Simulation summary

With r2SCAN+rVV10, we obtain for ZnMe2 adsorbed on bare RuAl(110) (undissociated, 1.00 molecules/nm²) (remark: at best metastable, as a reacted form is lower in r2SCAN+rVV10) a min. d(Zn–Ru), adsorbate Zn to surface Ru of 2.50 angstrom and a largest-magnitude change in Zn-C bond length on adsorption (signed) of 0.080 angstrom.
Calculations on Zn(C2H5)F(ads) on Ru(0001) with rev-vdW-DF2 yield a minimum bond length from adsorbed-species zinc to surface ruthenium of 2.72 angstrom, a minimum bond length from adsorbed-species fluorine to surface ruthenium of 2.12 angstrom, a d(Zn–C) in the adsorbate of 1.98 angstrom, a longest carbon-hydrogen bond length in the adsorbate of 1.12 angstrom, a C–C bond distance in the adsorbate of 1.52 angstrom and a d(Zn–F) in the adsorbate of 2.00 angstrom.